compound & symmetry & system & method & remark & result \\
\hline
CuZnAl$_{4}$ & I422, no. 97 & (100) surface, 12.4-Å-thick slab & AM05 & - & N(E) within ~0.2 eV of E$_{F}$ 0.400 states/eV per atom \\
Co2NiCu & I4/mmm & (100) surface, 3.4 Å film & PBE & - & N(E) within ~0.2 eV of E$_{F}$ 1.126 states/eV per atom; spin polarization around the Fermi energy -72.95 %; largest atomic spin magnetic moment 1.816 μ_B \\
B2 CoAl & Pm-3m & (110) surface, 10.1 Å film & PBEsol & - & N(E) within ~0.2 eV of E$_{F}$ 0.630 states/eV per atom \\
ordered Ta$_{0.5}$Nb$_{0.5}$P & P-6m2, no. 187 & (11-20) surface, 4.9-Å-thick slab & PBEsol & - & N(E) within ~0.2 eV of E$_{F}$ 0.972 states/eV per atom \\
ordered Hf$_{0.5}$Zr$_{0.5}$ & P-6m2, no. 187 & (11-20) surface, 6.3-Å-thick slab & PBE & doubtful & N(E) within ~0.2 eV of E$_{F}$ 1.102 states/eV per atom \\
Ge$_{3}$C & P-6m2, no. 187 & (11-20) surface, 3.6-Å-thick slab & PBE & doubtful & N(E) within ~0.2 eV of E$_{F}$ 0.280 states/eV per atom \\
tetragonal germanium monoarsenide & - & (100) surface, 5.6-Å-thick slab & WC & - & N(E) within ~0.2 eV of E$_{F}$ 0.538 states/eV per atom \\
NbS2 & R-3m & sheet, 1 layer & PBEsol & - & N(E) within ~0.2 eV of E$_{F}$ 0.596 states/eV per atom \\
WGe2 & I4/mmm & (100) surface, 8.3 Å film & r2SCAN & - & N(E) within ~0.2 eV of E$_{F}$ 0.493 states/eV per atom \\
rock salt zirconium mononitride & - & (110) surface, 9.8-Å-thick slab & PBE & - & N(E) within ~0.2 eV of E$_{F}$ 0.373 states/eV per atom \\
TiHfCN & R3m & - & PBE & - & N(E) within ~0.2 eV of E$_{F}$ 0.308 states/eV per atom; mean magnitude of the group velocity on the Fermi surface 6.408 10⁵ m/s \\
germanium (Ge) & P6$_{3}$/mmc, no. 194 & (10-11) surface, 9.3-Å-thick slab & PBE & - & N(E) within ~0.2 eV of E$_{F}$ 0.411 states/eV per atom \\
titanium mononitride (TiN) & - & (001) surface, 8.3-Å-thick slab & PBE & - & N(E) within ~0.2 eV of E$_{F}$ 0.526 states/eV per atom \\
Li$_{2}$AgAl & F-43m, no. 216 & (110) surface, 6.6-Å-thick slab & PBE & doubtful & N(E) within ~0.2 eV of E$_{F}$ 0.421 states/eV per atom \\
copper (Cu) & - & (111) surface, 12.6-Å-thick slab & PBE & - & N(E) within ~0.2 eV of E$_{F}$ 0.321 states/eV per atom \\
MnP-type palladium monosilicide & Pnma, no. 62 & - & optB88-vdW & - & N(E) within ~0.2 eV of E$_{F}$ 0.287 states/eV per atom \\